Calculated properties

PBEsol on HSE06 geometries predicts that Cu on Ga's site in wurtzite GaN (P63mc) (charge +1, spin 3/2, about C3v symmetry, nucleus: Ga with 4 N at 1.94 to 1.96 Å, 5.2 Å from the atom with the most spin) (remark: the isotropic part lacks core polarization) has an isotropic hf interaction constant a of ⁶⁹Ga of -3.64 MHz and a b(⁶⁹Ga) (axial hf term, A∥ = a + 2b) of -0.03 MHz.